| compound | symmetry | case | theory | remark | electronic density of states near the Fermi level (within about 0.4 eV) [states/eV per atom] |
|---|---|---|---|---|---|
| triclinic Sn2CuAu | P1, No. 1 | neutral Sn self-interstitial, 24-atom cell | HISS | - | 0.300 |
| quadruple perovskite V4Cu3AgO12 | - | - | HSE | doubtful: a missing or small moment may come from starting with too little spin, or none | 0.201 |
| MoZn3 | Pm-3m | neutral Mo-on-Zn antisite, 32-atom cell | GGA-PBEsol | - | 0.364 |
| Mg5PdAl | P4/mmm | - | DFT-LDA | - | 0.363 |
| Ti2As | P31m | neutral Ti vacancy (12-fold site), 54-atom cell | GGA-PBEsol | - | 0.780 |
| Ba2Nb5O9 | P4/mmm | Ag substituting for Nb (5-fold site), 1 in 10 | GGA-PBEsol | - | 0.147 |
| WPt9In2 | P4/mmm | Pd substituting for Pt (site 3 of 4), 1 in 18 | r²SCAN+rVV10 | - | 0.481 |
| trigonal TiHfGe | P31m, No. 157 | neutral vacant Ge site (next to 3 Hf and 6 Ti), 27-atom cell | rev-vdW-DF2 | - | 0.754 |